Computed values

Formula & System & Method & Remark & Internuclear distance of the tungsten-hydrogen bond [Å] & Shortest W-W bond distance [Å] & max. W-W bond distance [Å] \\
\hline
bare W(110) slab & surface W atom (bonded to 2 H and 10 W; 0.1 Å above the adsorbate-free surface's top heavy atom) beside intact adsorbed H2, adsorbate coverage of 0.88 per nm² & r2SCAN+rVV10 & partly dissociated, with a bond stretched by over 18%; at best metastable, as a reacted form is lower & 1.86 & 2.74 & 3.17 \\